With LAK on r2SCAN geometries, we obtain for an In atom (bonded to 5 O; 3.42 Å from the defect) at interstitial H (charge -1; as H on metal; nearest metals Ga at 1.6 Å, In at 2.5 Å, In at 2.8 Å, In at 3.0 Å and Ga at 3.2 Å) in In-Ga-O in the amorphous phase (In:Ga at. ratio 2:1) (remark: such values missed their lab check, which had only other elements; a learned potential made the glass; usually not the lowest form at this charge) a ¹¹⁵In NMR quadrupolar coupling parameter C_Q of -125 MHz.

With r2SCAN, we obtain for an In atom (bonded to 5 O; to 6 O without the defect; 3.06 Å from the defect) at interstitial H (charge -1; as a hydroxyl; nearest metals In at 2.6 Å, Ga at 2.8 Å, In at 2.9 Å, Ga at 3.0 Å and In at 3.1 Å) in amorphous indium gallium zinc oxide with an atomic ratio of In:Ga:Zn = 2:3:1 (remark: such values missed their lab check, which had only other elements; a learned potential made the glass; metals trap two of the electrons, and in HSE06 such forms are almost never as stable as charge +1; includes a lasting rearrangement of the glass) a ¹¹⁵In NMR quadrupolar coupling parameter C_Q of 239 MHz and an EFG tensor asymmetry of 0.15.